{"formula": "surface step Mo((CH3)3CN)2(NH3)* → Mo((CH3)3CN)2* + NH3*, β-Mo2N(001), Mo/N termination", "xc": "RPBE//rev-vdW-DF2", "remark": "the program warned about an electronic state", "energy barrier for the surface reaction from the adsorbed initial state [eV]": 0.29}
{"formula": "elementary step SiCl4* → SiCl3* + Cl* on the Si termination of Mo3Si(110) at 5.9 nm⁻² I precoverage", "case": "in-plane cell area 1.35 nm²", "xc": "RPBE//rev-vdW-DF2", "remark": "the layer rearranges into a higher form than its reference, and a lower one may exist; DFT didn't follow the whole path; the reactant is unbound in this method, so this means little", "energy barrier for the surface reaction from the adsorbed initial state [eV]": 4.06}
{"formula": "breakup of the adsorbed Rh(hfac)(CO)2 complex into surface-bound Rh(CO)2 and hfac fragments on the rhodium (100) surface", "case": "hfac: hexafluoroacetylacetonate", "xc": "rev-vdW-DF2", "remark": "this method missed its lab check; the saddle has no imaginary mode on a rigid slab; the barrier may be too low, as DFT didn't follow the whole path", "energy barrier for the surface reaction from the adsorbed initial state [eV]": 0.91, "transition-state level on the energy profile, with the gas-phase reactant as zero [eV]": -3.35}
{"formula": "reaction Ti(N(CH3)2)2Cl2* → Ti(N(CH3)2)Cl2* + N(CH3)2* on Al-terminated γ-TiAl(110) precovered with 3.7 N(CH3)2 per nm²", "case": "in-plane cell area 1.37 nm²", "xc": "r2SCAN+rVV10//rev-vdW-DF2", "remark": "the same calculation in rev-vdW-DF2 missed its lab check on clean surfaces' barriers; the layer rearranges into a higher form than its reference, and a lower one may exist; the slab's lower magnetic state isn't used", "energy barrier for the surface reaction from the adsorbed initial state [eV]": 2.29, "transition-state level on the energy profile, with the gas-phase reactant as zero [eV]": 1.65}